Calculated properties

- β-Ga2O3, defect pair of a vacancy on the O sublattice and a substitutional S impurity at the O site (VO–SO), 3-fold Ga-coordinated O site (mean distance 1.91 Å) and 3-fold Ga-coordinated O site (mean distance 1.91 Å), total magnetic moment 0 μB for q = +2 and 1 μB for q = +1, metastable configuration for q = +2: DD-r²SCAN (remark: one charge is never the lowest (negative U); from an extrapolated curve; such values missed their lab check) Franck–Condon shift d_FC in charge state +1, from the geometry of charge state +2 1.85 eV
- monoclinic ZrO2 (P21/c), Ti on Zr's site, net spin 1 μB at charge +1 and 0 μB at charge 0: DD-r²SCAN (remark: the same atoms are lower as another defect; from an extrapolated curve; such values missed their lab check) Franck–Condon shift d_FC in charge state +1, from the geometry of charge state 0 1.15 eV, Huang–Rhys S of the final charge state +1 after a vertical transition at the geometry of charge state 0 28
- 4H-SiC, defect pair of a vacancy on the Si sublattice and a substitutional S impurity at the C site (VSi–SC), C_h–Si_k site pair, total magnetization 1 μ_B (q = -1) and 0 μ_B (q = -2): r2SCAN (remark: such values missed their lab check) Franck–Condon shift d_FC in charge state -1, from the geometry of charge state -2 0.30 eV, Huang–Rhys S of the final charge state -1 after a vertical transition at the geometry of charge state -2 4.3, ħΩ (charge -1, -1/-2 configuration coordinate) 59 meV, Franck–Condon shift d_FC in charge state -2, from the geometry of charge state -1 0.36 eV, Huang–Rhys S of the final charge state -2 after a vertical transition at the geometry of charge state -1 5.0, ħΩ (charge -2, -1/-2 configuration coordinate) 64 meV
- Si, defect pair of Ga at a substitutional site and Au at a substitutional site (GaSi–AuSi), N↑ − N↓ equivalent to 1 μB at q = +1 and 2 μB at q = 0: DD-r²SCAN (remark: the spin is unsure; such values missed their lab check) Franck–Condon shift d_FC in charge state +1, from the geometry of charge state 0 0.06 eV, Huang–Rhys S of the final charge state +1 after a vertical transition at the geometry of charge state 0 3.9, ħΩ (charge +1, +1/0 configuration coordinate) 16 meV, Franck–Condon shift d_FC in charge state 0, from the geometry of charge state +1 0.08 eV, Huang–Rhys S of the final charge state 0 after a vertical transition at the geometry of charge state +1 4.6, ħΩ (charge 0, +1/0 configuration coordinate) 17 meV
- C (Fd-3m), Cl on C's site, net spin 2 μB at charge -1 and 1 μB at charge -2: r2SCAN (remark: one charge would lose its carrier to a band; such values missed their lab check) Franck–Condon shift d_FC in charge state -1, from the geometry of charge state -2 0.15 eV, Huang–Rhys S of the final charge state -1 after a vertical transition at the geometry of charge state -2 2.0, ħΩ (charge -1, -1/-2 configuration coordinate) 74 meV, Franck–Condon shift d_FC in charge state -2, from the geometry of charge state -1 0.12 eV, Huang–Rhys S of the final charge state -2 after a vertical transition at the geometry of charge state -1 1.7, ħΩ (charge -2, -1/-2 configuration coordinate) 74 meV
- monoclinic HfO2 (P21/c), La on Hf's site next to interstitial Cu, net spin 1 μB at charge -1 and 0 μB at charge -2: r2SCAN (remark: one charge is never the lowest (negative U); such values missed their lab check) Franck–Condon shift d_FC in charge state -1, from the geometry of charge state -2 0.96 eV, Huang–Rhys S of the final charge state -1 after a vertical transition at the geometry of charge state -2 29, ħΩ (charge -1, -1/-2 configuration coordinate) 27 meV, Franck–Condon shift d_FC in charge state -2, from the geometry of charge state -1 0.88 eV, Huang–Rhys S of the final charge state -2 after a vertical transition at the geometry of charge state -1 24, ħΩ (charge -2, -1/-2 configuration coordinate) 29 meV
- ZnO, defect pair of an interstitial H atom and a substitutional Si impurity at the Zn site (H_{i}–Si_{Zn}), N↑ − N↓ equivalent to 1 μB at q = +2 and 0 μB at q = +1: r2SCAN (remark: one charge is never the lowest (negative U); the pair isn't bound at some charges; from an extrapolated curve; such values missed their lab check) Franck–Condon shift d_FC in charge state +2, from the geometry of charge state +1 1.04 eV, Huang–Rhys S of the final charge state +2 after a vertical transition at the geometry of charge state +1 27
- GaN, defect pair of an interstitial F atom and a substitutional Li impurity at the Ga site (F_{i}–Li_{Ga}), N↑ − N↓ equivalent to 0 μB at q = -1 and 1 μB at q = -2: HSE06 (remark: a lower electronic state was found; from an extrapolated curve; such values missed their lab check) Franck–Condon shift d_FC in charge state -2, from the geometry of charge state -1 4.16 eV